* D022 TaAl3 [I4/mmm]: r2SCAN meta-GGA crystallographic density Dx 6.97 g/cm3, E_hull (compound itself excluded from the hull) -119 meV atom⁻¹, cohesive energy per atom 5.04 eV atom⁻¹, DOS(EF) 0.16 per eV per atom [lab value: density 7.02 g/cm³ (298 K), cohesive energy 4.79 eV per atom (DO22, derived from heat of formation)]
* Hf2Zr8MnSb5 [I422], (100) surface: r2SCAN meta-GGA r²SCAN ΔE_ads(F) -3.128 eV
* hexagonal Zr2N2Se [P63/mmc, hexagonal], (0001) surface plane: r2SCAN meta-GGA surface energy per unit area 1.02 J m-2
* cubic Nb6FeRh [Pm-3, cubic], (100) surface plane: r²SCAN+rVV10 surface energy per unit area 2.89 J m-2
* orthorhombic SrCu2GeSe4 [Ama2, orthorhombic]: DD-r²SCANH with spin-orbit coupling lowest direct band-to-band transition energy minus band gap in DD-r2SCANH 0.14 eV
* monoclinic PbNbTe6 [C2/m, monoclinic]: r²SCAN+rVV10 enthalpy of formation -0.24 eV atom⁻¹
* rhombohedral Ba2BiIrO6 [R-3, rhombohedral], (111) surface plane: r2SCAN meta-GGA Ead (intact H2, r2SCAN) -0.09 eV
* ZrRuSi [P-62m], (0001) surface: the study of adsorption in HSE06+D4 (starting from r²SCAN's structures) HSE06+D4 adsorption energy of hydrogen -1.267 eV
* tetragonal Ti2Mo [I4/mmm, tetragonal]: r2SCAN meta-GGA calculated band gap 0.00 eV
* monoclinic OsAl15Bi8As8 [C2, monoclinic]: r²SCAN+rVV10 (remark: the magnetic order is undecided) magnetic moment per atom 0.03 μB/atom
* FeIr2 [Immm], (110) surface: r2SCAN meta-GGA work function 5.27 eV
* monoclinic CuHgInTe3 [Cm, monoclinic]: r2SCAN meta-GGA K0 45 GPa